Calculated properties

Q: What does r2SCANh give for LaNiO2 in C2/m, No. 12?
A: The calculated least direct gap is 2.62 eV, the density is 5.30 g/cm³ and the energy above competing phases is 174 meV/atom.

Task: estimate the r²SCAN result for BaBiFeMnO5 in P4/nmm, No. 129.
Answer: formation energy -2.0 eV per atom

Q: What does r²SCAN give for InN4Y3 in R-3m, No. 166?
A: The bulk modulus is 172 GPa.

Q: What does r2SCAN+DMFT at 600 K with J = 0.44 eV and a fixed double counting give for CoS2 in Pa-3 (j: 0.44, double counting: fixed, bands: r2scan, kelvin: 600)?
A: The magnetic ions' share of the states at the poorer edge of the gap by DMFT, taken as 0 if there is no gap or a wide band sets it is 0.00 %.

Q: What does r²SCAN give for MnOS3Sr2 in P-1, No. 2?
A: The largest atomic moment is 4.06 μB, the magnetisation is 0.00 T and the lead of parallel spins over the best other order is -72 meV per magnetic atom.

Task: estimate the r²SCAN result for IrMn4OsPd4 in Amm2, No. 38.
Answer: volume 14 Å³ per atom

Q: What does r²SCAN give for Cu2Eu3Se4 in P-3m1, No. 164 (remark: the magnetic order is undecided)?
A: The net magnetic moment is 2.3 μB per atom.

Q: What does r²SCAN give for the (1 1 0) facet of BiHfO6Ta in Pna2_1, No. 33?
A: The ionization potential is 5.9 eV.

Task: estimate the r²SCAN result for Ca3Cu2Ru in I4_1/amd, No. 141.
Answer: density 4.06 g/cm³, energy above competing phases 38 meV/atom, cohesive energy 3.43 eV/atom and states at Fermi level 0.48 per eV per atom

Q: What does r2SCAN+rVV10 give for the (2 1 0) facet of Hg2I2Te in I-42d, No. 122?
A: The surface energy is 0.1 J/m².

Task: estimate the r²SCAN result for MgO4Ta2 in Pnnm, No. 58 (non-spin-polarized).
Answer: volume 11 Å³ per atom

Q: What does r2SCAN+rVV10 give for Hg3PbRb6Sn2 in Cmcm, No. 63?
A: The density is 5.56 g/cm³, the energy above competing phases is 63 meV/atom, the cohesive energy is 1.67 eV/atom and the states at Fermi level is 0.05 per eV per atom.

Task: estimate the r2SCAN+U result for F7FeMo in Imma, No. 74.
Answer: formation energy -2.6 eV per atom

Q: What does r²SCAN give for CoHfMn3Sc in Cm, No. 8?
A: The volume is 15 Å³ per atom.

Q: What does r2SCAN+rVV10 give for Cr2Se3 in R-3c, No. 167?
A: The density is 5.72 g/cm³ and the cohesive energy is 3.94 eV/atom.
Experimentally, Cr2Se3 (M (monoclinic, I2/m), C2/m) has a density of 5.84 g/cm³ (X-ray density). Experimentally, Cr2Se3 (phase not stated) has a cohesive energy of 3.47 eV per atom (heats of formation).

Task: estimate the r2SCAN+U result for Fe2O3Rb2 in Cm, No. 8.
Answer: volume 21 Å³ per atom

Task: estimate the r²SCAN result for CaFeLiN2 in P2_1/c, No. 14.
Answer: density 3.79 g/cm³ and cohesive energy 4.33 eV/atom

Task: estimate the G0W0@r2SCAN, before the exciton result for CsGeH3N2O3Rb4 in P-1, No. 2.
Answer: calculated band gap by G0W0, before the exciton 3.91 eV

Task: estimate the HSE result for AsNdOV in P4/nmm, No. 129 (remark: 4f levels left out).
Answer: calculated band gap 0.0 eV

Q: What does r²SCAN give for 6H-BaO3Tc?
A: The volume is 14 Å³ per atom.

Task: estimate the r2SCAN+rVV10 result for N4TaTbTi in Pnma, No. 62.
Answer: volume 12 Å³ per atom

Task: estimate the r²SCAN result for half-Heusler RhSbTi.
Answer: density 7.96 g/cm³, energy above competing phases -271 meV/atom and cohesive energy 5.16 eV/atom

Task: estimate the r2SCAN+rVV10 result for As2Se3Si3 in Cmc2_1, No. 36.
Answer: volume 24 Å³ per atom

Q: What does r2SCAN+U give for Ba3Mn2O8 in R-3m, No. 166?
A: The largest atomic moment is 1.53 μB, the magnetisation is 0.00 T and the lead of parallel spins over the best other order is -2 meV per magnetic atom.

Q: What does r²SCAN give for B3Ca4LiN6 in Im-3m, No. 229?
A: The net magnetic moment is 0.0 μB per atom.

Q: What does r²SCAN give for CO4Tl4 in P2_1, No. 4?
A: The formation energy is -1.0 eV per atom.

Task: estimate the r²SCAN result for AgO5TiV in Pmn2_1, No. 31.
Answer: density 4.71 g/cm³, energy above competing phases 58 meV/atom and cohesive energy 5.65 eV/atom

Task: estimate the r2SCAN+rVV10 result for O5SrY2Zn in P4/ncc, No. 130.
Answer: density 5.87 g/cm³, energy above competing phases 36 meV/atom and cohesive energy 6.16 eV/atom

Task: estimate the r2SCAN+rVV10 result for CrGaMoTe4 in P2_1/m, No. 11 (remark: the magnetic order is undecided).
Answer: net magnetic moment 0.5 μB per atom

Q: What does r²SCAN give for Hf3MnN3 in P4/nmm, No. 129?
A: The density is 12.54 g/cm³, the energy above competing phases is 48 meV/atom, the cohesive energy is 6.84 eV/atom and the states at Fermi level is 0.33 per eV per atom.

Q: What does r2SCAN+rVV10 give for MgPo in F-43m?
A: The formation energy is -0.7 eV per atom.

Q: What does r²SCAN give for MgRu6Si5 in Immm, No. 71?
A: The net magnetic moment is 0.0 μB per atom.